First-principles data

With r2SCAN, we obtain for an O atom (bonded to 1 In, 2 Ga and 1 Zn; 3.50 Å from the defect) at interstitial H (charge +1; as a hydroxyl; nearest metals Zn at 2.2 Å, Zn at 2.4 Å, Zn at 2.7 Å, In at 2.7 Å and In at 2.9 Å) in amorphous InGaZnO4 (remark: not checked against measurements; a learned potential made the glass; without the cell's charged background, about 0.2 eV higher per unit of positive charge; with the core hole its sign may differ) an initial-state O 1s binding-energy shift (relative to its element's mean in the defect-free film) of 0.20 eV and an initial-state O 1s binding-energy shift (relative to the same atom without the defect) of 0.45 eV.